First-principles data

With TASK on r2SCAN geometries, we obtain for MgZnO2, Pmc2₁ phase, with 12.5% of Mg replaced by Mo (2.6 × 10^21 cm^-3) (ordered alloy, periodic array of neutral dopants, at the undoped r2SCAN lattice, site symmetry 1, no spin-orbit coupling) (remark: not checked against measurements; the host is distorted throughout the cell; another form is close in energy, and other methods may prefer it; the conduction band edge is ill-defined) a shift on doping of the lowest level into which the conduction band edge splits (majority spin) of -1.973 eV, a spectral weight of the lowest level into which the conduction band edge splits (majority spin) of 23 %, a shift on doping of the second-lowest level into which the conduction band edge splits (majority spin) of 0.295 eV, a spectral weight of the second-lowest level into which the conduction band edge splits (majority spin) of 28 %, a shift on doping of the third-lowest level into which the conduction band edge splits (majority spin) of 0.723 eV and a spectral weight of the third-lowest level into which the conduction band edge splits (majority spin) of 27 %.